Simulation summary

Compound & System & Method & Remark & C_Q (e²qQ/h) of ¹⁷O [MHz] & Quadrupolar asymmetry parameter ηQ \\
\hline
low-density a-InGaZnO4 (ρ = 5.24 g/cm³) & O atom (bonded to 2 Ga and 2 Zn; 3.78 Å from the defect) at an O vacancy holding one H (charge -1; as H on metal; the missing O was bonded to 2 In and 2 Zn; nearest metals In at 1.7 Å, Zn at 1.8 Å, In at 2.1 Å, Zn at 2.3 Å and Ga at 3.4 Å) & DFT (r2SCAN) & such values missed their lab check; a learned potential made the glass; it may ionize in a larger cell; metals trap two of the electrons, and in HSE06 such forms are almost never as stable as charge +1 & -2.99 & 0.48 \\